crystal & case & theory & remark & thermochemical threshold E$_{th}$(0 K) [eV] \\
\hline
gas-phase ion-pair dissociation e⁻ + IrOF$_3$ → IrOF$_2$⁺ + F⁻ + e⁻ & - & ωB97M-V//ωB97X-D3(BJ) & not checked against measurements & 10.03 \\
gas-phase dissociative ionization e⁻ + GaMe2(SH) → GaMe2⁺ + SH + 2 e⁻ & - & ωB97M-V//ωB97X-D3(BJ) & not checked against measurements & 9.69 \\
gas-phase ion-pair formation e⁻ + SiH3(iPr-amd) → SiH2(iPr-amd)⁺ + H⁻ + e⁻ & iPr-amd: N,N'-diisopropylacetamidinato & B2GP-PLYP-D3(BJ)//ωB97X-D3(BJ) & not checked against measurements & 7.32 \\
gas-phase ion-pair dissociation e⁻ + SiOF → SiF⁺ + O⁻ + e⁻ & - & CCSD(T)//ωB97X-D3(BJ) & not checked against measurements & 11.59 \\
gas-phase ion-pair formation e⁻ + MoMeCl3 → MoMeCl2⁺ + Cl⁻ + e⁻ & - & B2GP-PLYP-D3(BJ)//ωB97X-D3(BJ) & not checked against measurements & 8.62 \\
dissociative (e,2e) reaction of gas-phase TeCl(SH) leading to neutral Te(SH) and the Cl⁺ ion & - & B2GP-PLYP-D3(BJ)//ωB97X-D3(BJ) & not checked against measurements & 15.41 \\
dissociative electron attachment to gas-phase SnH$_2$(SiH$_3$) yielding H⁻ and SnH(SiH$_3$) & - & r²SCAN-D4//ωB97X-D3(BJ) & not checked against measurements & 1.57 \\
gas-phase ion-pair dissociation e⁻ + BH$_2$Br → BH$_2$⁺ + Br⁻ + e⁻ & - & B2GP-PLYP-D3(BJ)//ωB97X-D3(BJ) & not checked against measurements & 9.44 \\